{"compound": "Cl at the Σ11 (113)[1-10] symmetric tilt grain boundary in fcc Ag", "system": "substituting for Ag 1.4 Å from the boundary plane, one solute atom per 0.70 nm²", "method": "r2SCAN", "remark": "this method missed its lab check", "E_seg relative to a substitutional site in bulk Ag (negative if bound) [eV]": -0.20}